Calculated properties

- Tl2SCl4Br2 in I4/mmm: HSE06 m_e* 0.54 mₑ
- In₅Br₄I in C2/m, no. 12: PBEsol (remark: doubtful) m_e* 0.22 mₑ
- CaTiAs₂O₈ in C2/m, no. 12, keeping the CaTiP₂O₈ lattice: r2SCAN (remark: doubtful) m_e* 1.60 mₑ
- InAsF₆ in R3̄, no. 148: r2SCAN m_e* 0.83 mₑ
- KLaHf2O6 in P4/mmm: LDA m_e* 1.00 mₑ
- CuAgP₂O₄ in P1, no. 1: PBEsol m_e* 1.57 mₑ
- Cd2Mg4S5Se in P3m1: r2SCAN m_e* 0.27 mₑ
- BaCaScNbO₆ in R3, no. 146, keeping the BaSrScNbO₆ lattice: revTPSS m_e* 1.13 mₑ
- C₁₄H₁₀ in P2₁, no. 4: rVV10 (remark: doubtful) m_e* 2.91 mₑ
- Ag₃PS₄ in Pmn2₁, no. 31, +4.5% shear, axes [001] and [010]: PBEsol m_e* 0.20 mₑ
- Sr₆TeS₄Se in C2/m, no. 12, under 0.5 GPa pressure: HSE06 (remark: doubtful) m_e* 0.39 mₑ
- C₁₀H₃Br₂Cl₂IN₂ in P1, no. 1, under 1 GPa pressure: rVV10 m_e* 3.66 mₑ
- YCrO3 in Pnma, +1.6% uniaxial strain along [100], other dimensions held: PBEsol (remark: not the ground state; doubtful: the result may have an error that comes from the set-up or the analysis) m_e* 2.86 mₑ
- C₆H₆INO in P2₁, no. 4: HSE06+D3(BJ) (remark: doubtful) m_e* 4.03 mₑ
- SnO in Cmce, no. 64: rev-vdW-DF2 m_e* 0.30 mₑ
- Sn2TeO6 in P-31m: TASK m_e* 1.64 mₑ